Simulation summary

Calculations on YOs2Si2 (yttrium osmium silicide) in I4/mmm with r2SCAN yield a mean Y Bader volume of 14.5 Å³, a mean Os Bader volume of 22.1 Å³ and a mean Si Bader volume of 12.4 Å³.
Calculations on NiSnSe in Pca21 with r2SCAN yield a mean Ni Bader volume of 13.3 Å³, a mean Sn Bader volume of 20.5 Å³ and a mean Se Bader volume of 21.8 Å³.
With r2SCAN, we obtain for ordered Mg0.5Zn1.5Rh in P21/m a mean Mg Bader volume of 5.3 Å³, a mean Rh Bader volume of 19.8 Å³ and a mean Zn Bader volume of 13.2 Å³.
With r2SCAN, we obtain for Sr2Cu7Al12 intermetallic in P-3 a mean Sr Bader volume of 17.8 Å³, a mean Cu Bader volume of 25.3 Å³ and a mean Al Bader volume of 11.6 Å³.
Calculations on Sr2La2O5 (strontium lanthanum oxide) in Cmce with r2SCAN yield a mean Sr Bader volume of 17.1 Å³, a mean La Bader volume of 17.5 Å³ and a mean O Bader volume of 14.9 Å³.
Calculations on RuAl5 in P-62m with r2SCAN yield a mean Ru Bader volume of 30.8 Å³ and a mean Al Bader volume of 11.4 Å³.
With r2SCAN, we obtain for FeNi5Pd6 intermetallic in P2/m a mean Fe Bader volume of 10.3 Å³, a mean Ni Bader volume of 11.0 Å³ and a mean Pd Bader volume of 15.2 Å³.
With r2SCAN, we obtain for Ba3Al2SnSi (barium aluminum tin silicide) in Imm2 a mean Ba Bader volume of 31.9 Å³, a mean Al Bader volume of 22.5 Å³, a mean Sn Bader volume of 49.9 Å³ and a mean Si Bader volume of 45.2 Å³.
With r2SCAN, we obtain for Sc4MnGa3 intermetallic in R-3m a mean Sc Bader volume of 12.4 Å³, a mean Mn Bader volume of 22.3 Å³ and a mean Ga Bader volume of 26.4 Å³.
Calculations on GdAgO2 (gadolinium silver oxide) in P63/mmc with r2SCAN yield a mean Ag Bader volume of 24.8 Å³, a mean Gd Bader volume of 14.9 Å³ and a mean O Bader volume of 14.6 Å³.
Calculations on Cs6SCl2 in Pnnm with r2SCAN+rVV10 yield a mean Cs Bader volume of 64.9 Å³, a mean S Bader volume of 47.9 Å³ and a mean Cl Bader volume of 42.9 Å³.
Calculations on Y6Pt2S (yttrium platinum sulfide) in P21/c with r2SCAN yield a mean Y Bader volume of 21.4 Å³, a mean Pt Bader volume of 41.5 Å³ and a mean S Bader volume of 26.0 Å³.
With r2SCAN, we obtain for Sc3Ag2In3 in P-62m a mean Sc Bader volume of 12.4 Å³, a mean Ag Bader volume of 25.3 Å³ and a mean In Bader volume of 27.8 Å³.
With r2SCAN, we obtain for MgRh4Zn2Al intermetallic in P4/mmm a mean Mg Bader volume of 4.9 Å³, a mean Rh Bader volume of 19.1 Å³, a mean Zn Bader volume of 10.9 Å³ and a mean Al Bader volume of 5.5 Å³.
Calculations on Sc2AgGa3 intermetallic in P3m1 with r2SCAN yield a mean Sc Bader volume of 12.0 Å³, a mean Ag Bader volume of 22.9 Å³ and a mean Ga Bader volume of 21.1 Å³.
With r2SCAN, we obtain for Sm2GeB2O8 in Pbcn a mean Sm Bader volume of 14.9 Å³, a mean Ge Bader volume of 7.6 Å³, a mean B Bader volume of 1.2 Å³ and a mean O Bader volume of 12.8 Å³.
With r2SCAN+rVV10, we obtain for gallium(I) iodide in I4/mmm a mean Ga Bader volume of 25.3 Å³ and a mean I Bader volume of 43.5 Å³.
With r2SCAN, we obtain for ThMgHg in P-62m a mean Th Bader volume of 27.7 Å³, a mean Mg Bader volume of 8.3 Å³ and a mean Hg Bader volume of 41.2 Å³.
Calculations on SrCu2GeS4 in I-42m with r2SCAN yield a mean Sr Bader volume of 18.7 Å³, a mean Cu Bader volume of 15.2 Å³, a mean Ge Bader volume of 12.3 Å³ and a mean S Bader volume of 25.4 Å³.
Calculations on ScMgZrZn intermetallic in P4mm with r2SCAN yield a mean Sc Bader volume of 14.5 Å³, a mean Mg Bader volume of 11.2 Å³, a mean Zr Bader volume of 29.6 Å³ and a mean Zn Bader volume of 26.7 Å³.
With r2SCAN, we obtain for Y10RuAl3 in P63/mmc a mean Y Bader volume of 22.9 Å³, a mean Ru Bader volume of 37.2 Å³ and a mean Al Bader volume of 36.6 Å³.
Calculations on K2CaPbSb2 (potassium calcium lead antimonide) in Ibam with r2SCAN+rVV10 yield a mean K Bader volume of 26.1 Å³, a mean Ca Bader volume of 16.6 Å³, a mean Pb Bader volume of 34.2 Å³ and a mean Sb Bader volume of 62.2 Å³.
Calculations on NiPd5Se8 (nickel palladium selenide) in F-43m with r2SCAN yield a mean Ni Bader volume of 15.1 Å³, a mean Pd Bader volume of 16.9 Å³ and a mean Se Bader volume of 23.1 Å³.
With r2SCAN, we obtain for CaMgRh intermetallic in Imma a mean Ca Bader volume of 14.9 Å³, a mean Mg Bader volume of 9.0 Å³ and a mean Rh Bader volume of 38.2 Å³.
With r2SCAN, we obtain for Li10Zn4O9 (lithium zinc oxide) in P42/nmc a mean Li Bader volume of 2.9 Å³, a mean Zn Bader volume of 11.0 Å³ and a mean O Bader volume of 15.9 Å³.
With r2SCAN, we obtain for La8Ir5Cu intermetallic in I-4 a mean La Bader volume of 22.9 Å³, a mean Ir Bader volume of 31.7 Å³ and a mean Cu Bader volume of 26.7 Å³.
Calculations on FeRhIr intermetallic in I4mm with r2SCAN yield a mean Fe Bader volume of 9.8 Å³, a mean Rh Bader volume of 14.5 Å³ and a mean Ir Bader volume of 15.9 Å³.
Calculations on Rb3SrCd2Cl9 in P-3m1 with r2SCAN+rVV10 yield a mean Rb Bader volume of 31.4 Å³, a mean Sr Bader volume of 17.5 Å³, a mean Cd Bader volume of 15.2 Å³ and a mean Cl Bader volume of 34.1 Å³.
Calculations on Ba2CuZn6Al intermetallic in R-3m with r2SCAN yield a mean Ba Bader volume of 28.5 Å³, a mean Cu Bader volume of 17.3 Å³, a mean Zn Bader volume of 20.4 Å³ and a mean Al Bader volume of 20.6 Å³.
Calculations on CaYGa2 intermetallic in Fm-3m with r2SCAN yield a mean Ca Bader volume of 14.0 Å³, a mean Y Bader volume of 18.0 Å³ and a mean Ga Bader volume of 30.6 Å³.
Calculations on RbK2RhH6 (rubidium potassium rhodium hydride) in Fm-3m with r2SCAN yield a mean Rb Bader volume of 26.4 Å³, a mean K Bader volume of 22.1 Å³, a mean Rh Bader volume of 19.4 Å³ and a mean H Bader volume of 10.7 Å³.
Calculations on B2 barium sulphide with r2SCAN+rVV10 yield a mean Ba Bader volume of 25.2 Å³ and a mean S Bader volume of 30.2 Å³.